First-principles data

Task: estimate the DFT (PBEsol) result for GaVC2 [P63mc].
Answer: hole mass (harmonic mean over directions) 0.732 m_e

Q: What does DFT (PBEsol) give for KLaTi₂O₆ (potassium lanthanum titanium oxide) [No. 38] (+2% strain along [100], no Poisson relaxation) (remark: doubtful)?
A: The hole mass (harmonic mean over directions) is 1.181 m_e.

Q: What does DFT (PBE) give for titanium dioxide (TiO₂) [No. 227] (biaxial ε_∥ = +2.4%, (001) plane) (remark: doubtful)?
A: The hole mass (harmonic mean over directions) is 1.298 m_e.
As measured, unstrained TiO2 (anatase, I41/amd) has a hole mass of 0.8 m_e (298 K).

Task: estimate the LDA (VWN) result for HfPtS₄ (hafnium platinum sulfide) [No. 10].
Answer: hole mass (harmonic mean over directions) 0.554 m_e